First-principles data

baddeleyite (ZrO2), chlorine–strontium complex (Cl_{O}–Sr_{Zr}), charge -2, spin 1/2, on the O site with 3 Zr at a mean 2.09 Å, about C1 symmetry, nucleus: Zr with 6 O at 2.03 to 2.30 Å and 1 Cl at 2.49 Å, with the most spin / DD-PBE0 on HSE06 geometries (remark: not checked against measurements) / e²qQ/h (⁹¹Zr) 37.9 MHz
ordered Hf0.5Zr0.5O2 (Pc), nitrogen–scandium complex (N_{O}–Sc_{Hf}), polar orthorhombic phase, Hf and Zr in alternate (001) planes, charge +1, spin 1/2, on the O site with 2 Hf and 1 Zr at a mean 2.11 Å, about C1 symmetry, nucleus: Zr with 7 O at 2.04 to 2.44 Å, 3.25 Å from the atom with the most spin / r2SCAN on HSE06 geometries / e²qQ/h (⁹¹Zr) -57.0 MHz / Voronoi spin population of the atom 0.009 electrons
wurtzite AlN (P63mc), titanium–zirconium complex (Ti_{Al}–Zr_{Al}), charge 0, spin 1, about Cs symmetry, nucleus: Zr with 5 N at 2.03 to 2.70 Å, part of the defect, 2.81 Å from the atom with the most spin / r2SCAN on HSE06 geometries (remark: not checked against measurements; the ground state is unsure; the sign means little, as η is near 1) / e²qQ/h (⁹¹Zr) 32.1 MHz
zircon (ZrSiO4), vacancy–vacancy complex (V_{O}–V_{Si}), charge -1, spin 1/2, about C1 symmetry, nucleus: Zr with 8 O at 2.00 to 2.40 Å, 2.15 Å from the atom with the most spin / DD-PBE0 on HSE06 geometries (remark: this charge is never the stable one) / e²qQ/h (⁹¹Zr) 15.1 MHz / Voronoi spin population of the atom -0.006 electrons